Computed values

When one HCl molecule in vitreous GeSe2 is calculated with rev-vdW-DF2 on r2SCAN+rVV10 geometries (remark: not checked against measurements; a learned potential made the glass; in some cells the gas only turns or shifts at the saddle, or the barrier is only a lower bound for its path, or a lower path may be missing, or counted from a lower form of the glass, or the top is approximate, as no saddle converged, or one of the path's saddles is unconfirmed, so the barrier may be too low), the barrier to diffusion (highest point of the easiest path through the glass, relative to the lowest site, median over 5 cells) is 0.92 eV.

When one N2 molecule in vitreous Nb2O5 is calculated with r2SCAN on r2SCAN+rVV10 geometries (remark: not checked against measurements; a learned potential made the glass; in some cells a lower path may be missing, or the energy may include a settling of the glass), the barrier to diffusion (highest point of the easiest path through the glass, relative to the lowest site, median over 5 cells) is 2.23 eV.